Formula & Symmetry & Case & Functional & Remark & Result \\
\hline
α-quartz silicon dioxide & - & substitutional Hg on the Si site (Hg$_{\mathrm{Si}}$), charge -1, spin 1/2, about C2 symmetry, nucleus: Si with 4 O at 1.59 to 1.63 Å, 3.21 Å from the atom with the most spin, mean of 2 alike & r2SCAN on HSE06 geometries & the isotropic part lacks core polarization & isotropic hyperfine constant a(²⁹Si) 7.29 MHz; anisotropic ²⁹Si hyperfine constant b (A∥ = a + 2b) -0.65 MHz \\
monoclinic hafnium dioxide & P2$_{1}$/c & W–Si defect pair (W$_{\mathrm{Hf}}$–Si$_{\mathrm{Hf}}$), charge 0, spin 1, about C1 symmetry, nucleus: W with 7 O at 2.03 to 2.36 Å, part of the defect and with the most spin & r2SCAN on HSE06 geometries & transition-metal guests' couplings missed their lab check; the orbital term is left out, and may be large; the isotropic part lacks core polarization; in a test radical the isotropic part was over 25% off the all-electron value & b(¹⁸³W) (hyperfine tensor with A∥ = a + 2b) 11.1 MHz \\
ZnF$_{2}$(110) surface & - & reaction Zn* + 2 F* + iPrOH(g) → Zn vacancy + ZnF(OiPr)(g) + HF(g) at a top Zn atom (originally bonded to 5 F), 1.65 nm² surface cell & HSE06-D3(BJ)//r2SCAN+rVV10 & r2SCAN+rVV10 missed its lab check on which materials etch & overall reaction energy per atom removed 3.87 eV \\
bilayer of α-In2Se3-type Al2Te3 (fourfold side down) sliding from AbBcA BcCaB to AbBcA CaAbC stacking & - & site letters run upward through the stack, cations lowercase and anions uppercase & r2SCAN+rVV10 & - & lattice parameter fixed to that of the isolated monolayer 4.085 Å \\
titanium diboride (TiB$_{2}$) & P6/mmm & N at a vacancy trap on the B sublattice & DFT (r2SCAN) & not checked against measurements & common logarithm of the vacancy content per matrix atom that puts half of the N in N–vacancy complexes at 100 °C -66.5; common logarithm of the vacancy content per matrix atom that puts half of the N in N–vacancy complexes at 400 °C -36.8; common logarithm of the vacancy content per matrix atom that puts half of the N in N–vacancy complexes at 800 °C -23.0 \\
nitrogen vacancy near the Si$_{3}$N$_{4}$/Si(001) interface & - & 0.5 Å into the Si from interface 2, total charge +1, reaction: among the atoms of the N vacancy + H2, a step that breaks Si-Si and H-H and forms Si-H, Si-H and Si-H & r2SCAN + harmonic transition-state theory & one path at one site in one model; a more direct path may be much lower; only H's modes are counted, with one too many at the saddle; no tunnelling; not checked against measurements & k$_{f}$,H/k$_{f}$,D at 125 °C 1.7; k$_{f}$,H/k$_{f}$,D at 400 °C 1.4; reverse H/D kinetic isotope effect at 125 °C 0.9; reverse H/D kinetic isotope effect at 400 °C 0.9 \\
a shorted capacitor of wurtzite Al0.67Sc0.33N (0001) between Pt(111) electrodes & - & 8 cation planes thick, ordered alloy with zigzag chains of the rarer cation, fcc Pt strained to fit the film, abrupt single-domain model, with Mo in place of the metal of the electrode's first plane at its top interface, polarized toward the top interface, at the interface that the polarization points away from & r2SCAN+rVV10 & not checked against measurements; an electrode reconstructed & distance between the film's outermost cation plane and the first electrode plane 2.56 Å; buckling of the first electrode layer 0.40 Å; areal Bader charge density of the nearer half of the electrode 0.06 e/nm²; average net Bader charge of the outermost N in the film -1.83 e; height of the film's outermost N atom relative to its last cation plane 0.49 Å \\
protonolysis reaction SiI$_{3}$OCH$_{3}$(g) + HI(g) → SiI$_{4}$(g) + CH$_{3}$OH(g) & - & - & CCSD(T)//ωB97X-D3(BJ) & the same calculation in ωB97M-V missed its lab check on activation energies; its basis overbinds saddles with such heavy atoms, so the barrier is probably too low & 298 K activation enthalpy for the singlet channel measured from the separated-reactant asymptote 100.3 kJ/mol \\